Computed values

MgZn5Se3Te3 (P3m1), neutral H interstitial, 36-atom cell, from the pure elements / PBE (remark: doubtful: it includes the strain energy of another functional's geometry) / E_form 1.05 eV